DFT results

According to ωB97M-V/SMD//B3LYP-D4, the Si(NH2)2(OH)-NHSiH3 cluster (model of silicon nitride) at the second transition state of aqueous Si-N cleavage by F⁻ (2 further explicit waters, etchant at 1 mol/L, associative path; at this point: H transfer) has a Wiberg bond order (WBO) of the silicon–nitrogen bond to the leaving group of 0.46, an IAO net charge q(Si) of the central atom of 1.78 e and an IAO atomic charge on the departing N atom of -1.03 e.
According to ωB97M-V/SMD//B3LYP-D4, the second transition state in the aqueous cleavage of the Si-N bond of Si(NH2)(OH)2-NH2 (a cluster model of silicon nitride) by HF with HCl (3 further explicit waters, etchant at 1 mol/L, its parts already together, associative path; at this point: 2 H transfers) has a Wiberg bond order (WBO) of the silicon–nitrogen bond to the leaving group of 0.43, an IAO net charge q(Si) of the central atom of 1.86 e and an IAO atomic charge on the departing N atom of -0.78 e.
At the ωB97M-V/SMD//B3LYP-D4 level, the first transition state in the aqueous cleavage of the Si-N bond of Si(OSiH3)2(NH2)-NHSiH3 (a cluster model of silicon oxynitride) by F⁻ with NH4⁺ (3 further explicit waters, etchant at 1 mol/L, its parts already together, associative path; at this point: Si-F forms) shows a Wiberg bond order (WBO) of the silicon–nitrogen bond to the leaving group of 0.78, an IAO net charge q(Si) of the central atom of 1.82 e, an IAO atomic charge on the departing N atom of -1.19 e and a Wiberg index of the developing Si···F bond of 0.14.
According to ωB97M-V/SMD//B3LYP-D4, the third transition state in the aqueous cleavage of the Si-N bond of Si(OSi(OH)3)(OH)2-NHSiH3 (a cluster model of nitride with silica on it) by F⁻ with NH4⁺ (3 further explicit waters, etchant at 1 mol/L, its parts already together, associative path; at this point: H transfer) has a Wiberg bond order (WBO) of the silicon–nitrogen bond to the leaving group of 0.36, an IAO net charge q(Si) of the central atom of 1.88 e and an IAO atomic charge on the departing N atom of -0.94 e.